Calculated properties

Calculations on Hf3NbTi2N6 (hafnium niobium titanium nitride) [C2/m, No. 12] with LAK (remark: doubtful: it includes the strain energy of another functional's geometry) yield a ΔE_f of -1.69 eV/atom.

Calculations on NaMn2SnF9 (sodium manganese tin fluoride) [C2/c, No. 15] with PBE+U yield a ΔE_f of -2.78 eV/atom.